DFT results

Q: What does PBEsol ΔSCF on r²SCAN+rVV10 geometries give for a Cl atom (bonded to Ta; Cl-Ta 2.32 Å; one of 2 alike) of intact adsorbed TaCl5 on hydroxylated (-111) face of monoclinic-phase HfO2 bearing 2.3 terminal and 2.3 bridging OH groups per square nanometer (coverage 0.76 × 10¹⁴ cm⁻²) (remark: not checked against measurements; a bond of the surface opens)?
A: The Cl 2p3/2 core-level shift vs. the mean of the 5 Cl atoms bonded to Ta in gas-phase TaCl5 is -1.93 eV.